MgO, Br_O, μi = μi(pure element) for every species / hybrid DFT (HSE06) (remark: not checked against measurements) / formation energy with Fermi level in mid gap: 6.83 eV / most stable charge with Fermi level in mid gap: 1 e / formation energy with Fermi level at valence band top (charge +1): 3.56 eV
β-ZrF₄(100) with one extra ZrF₄ unit, reaction Zr(hfac)3* + F* → ZrF(hfac)3(g) at the added Zr atom (originally bonded to 6 F), 1.54 nm² surface cell / rev-vdW-DF2//r²SCAN+rVV10 (remark: not checked against measurements; crowded by its periodic images) / desorption energy of the etch product: 1.78 eV
Ti4 cluster adsorbed on monolayer MoS₂, most stable three-dimensional or standing geometry / r²SCAN+rVV10 / shortest Ti-Ti distance within the cluster: 2.64 Å / shortest distance to a surface S atom: 2.28 Å / net Bader charge on the cluster: 2.85 e / net Hirshfeld spin moment on the cluster: 3.6 μB / adhesion energy against the free cluster frozen in this shape (positive if bound): 7.21 eV
AlN (amorphous), one Kr atom, transition state at a single cell's bottleneck: centre to nearest atom of the empty glass 0.85 Å, shortest guest–glass separation Kr···N 2.60 Å / r²SCAN+rVV10 (remark: a learned potential made the glass; bonds of the glass change; the gas only turns or shifts at the saddle; a lower path may be missing) / Bader charge of Kr: -0.17 e / largest displacement of an atom of the glass: 1.82 Å / strain energy of the glass: 4.99 eV / strain energy that stays once the gas is removed: 0.36 eV
self-trapped holes (a peroxide at charge +2) in amorphous In2O3, on atoms within a few Å of an O site at the top of the valence band, originally bonded to In at 2.06 Å, In at 2.10 Å, In at 2.12 Å / DFT (r2SCAN) (remark: a learned potential made the glass; not checked against measurements, and a related check on crystals missed; a single hole may be bound too weakly; one site in one model; includes a lasting rearrangement of the glass) / transition level below conduction band (+1/0): 0.78 eV / transition level above valence band (+1/0): 0.13 eV
non-crystalline In–Ga–Zn oxide with [In]:[Ga]:[Zn] = 5:1:6, In atom (bonded to 5 O; 3.61 Å from the defect) at an O vacancy holding two H (charge 0; as two H on metals; the missing O was bonded to 1 In and 3 Zn; nearest metals Zn at 1.9 Å, Zn at 1.9 Å, In at 2.1 Å, Zn at 2.2 Å and In at 3.6 Å) / DFT (r2SCAN) (remark: such values missed their lab check, which had only other elements; a learned potential made the glass) / quadrupole coupling C_Q of ¹¹⁵In: -198 MHz / field-gradient asymmetry η: 0.48
rock-salt-structured MgO with Mg-site Sr substitution (1 in 16 f.u.), stress-free, space group Im-3m, pseudocubic axes a ≤ b ≤ c / DFT (PBEsol) (remark: not checked against measurements) / lattice constant a: 4.290 Å / lattice constant b: 4.290 Å / lattice constant c: 4.290 Å / volume per formula unit: 19.73 Å³
Ti(CH3CH(CH2)CH3)(N(CH3)2)2Cl adsorbed on Al-terminated γ-TiAl(110) / rev-vdW-DF2 (remark: this method missed its lab check) / formation energy (against Ti(s), CH4(g), NH3(g), HCl(g) and H2(g)): 1.94 eV
bare (100) face of TiN, tetrakis(dimethylamido)hafnium adsorbed on a full inhibitor layer of butanethiol (bound by BuSH → C4H9S* + ½ H2; 5.6 per nm²), cell footprint 1.78 nm², gas pressure set to 10 Pa / transition-state theory on optB88-vdW//r²SCAN+rVV10 (remark: not checked against measurements; its electronic state is in doubt; the reference layer relaxed to a lower form; with estimated vibrations) / log10 of the equilibrium fractional coverage by the intact molecule, ignoring reactions (250 °C): -9.0
amorphous gallium zinc oxide with an atomic Ga:Zn ratio of 1:1, Zn atom (bonded to 4 O at 1.92 to 2.10 Å), non-defective cell, melt-quench realization 2 / LAK on r²SCAN geometries (remark: such values missed their lab check; a learned potential made the glass) / quadrupole coupling C_Q of ⁶⁷Zn: 19.4 MHz
Cu₂YSi₂ in I4/mmm, #139 / DFT (r2SCAN) (remark: not checked against measurements) / ballistic conductance per area (across the (001) plane): 0.483 ×10¹⁵ S/m² / ballistic conductance per area (across the (100) plane): 0.460 ×10¹⁵ S/m² / ballistic conductance per area (across the (110) plane): 0.434 ×10¹⁵ S/m² / ballistic conductance per area (across the (101) plane): 0.467 ×10¹⁵ S/m² / ballistic conductance per area (across the (111) plane): 0.441 ×10¹⁵ S/m² / ballistic conductance per area (mean over all planes): 0.469 ×10¹⁵ S/m²
uncovered (111) face of iridium, Ga atom (bonded to 3 Cl, and to Ir of the surface) of intact adsorbed GaCl3, coverage 0.98 × 10¹⁴ cm⁻² / r²SCAN+rVV10 (remark: at best metastable, as a reacted form is lower) / shortest bond length Ga-Cl: 2.13 Å / longest bond length Ga-Cl: 2.37 Å / bond length Ga-Ir (to the surface): 2.41 Å / height above the adsorbate-free surface's top heavy atom: 2.4 Å
hydroxyl-covered α-Al₂O₃(0001) bearing 5.1 bridging and 5.1 terminal OH per nm², surface O atom (bonded to H and Al; level with the surface's top heavy atom; one of 7 alike) / r²SCAN ΔSCF on r²SCAN+rVV10 geometries / core-level O 1s binding energy (from the vacuum level, calibrated to one measured line): 537.04 eV / core-level O 1s binding-energy shift (relative to the substrate's own line): 0.52 eV / initial-state part of the O 1s shift (relative to the substrate's own line): -0.57 eV / final-state (screening) part of the O 1s shift (relative to the substrate's own line): 1.09 eV
strontium-doped zinc blende Zn₀.₆₇Mg₀.₃₃O, 8.33 at.% on the cation sublattice, stress-free, Zn₂₈Mg₁₆Sr₄O₄₈ SQS supercell, one configuration / DFT (LDA) (remark: not checked against measurements) / lattice constant a: 4.566 Å
PtAl in P213, free-standing 2.19 nm thick (100) film, 18 atomic layers, both faces Al/Pt-terminated and cut 0.92 Å above the next Al/Pt layer / RPBE on rescaled r²SCAN geometries (remark: this method missed its lab check on elements' work functions) / work function: 4.39 eV
gaseous ReBr4, name: rhenium tetrabromide / B2GP-PLYP-D3(BJ)//ωB97X-D3(BJ) / electronic energy of the doublet relative to the quartet: 0.14 eV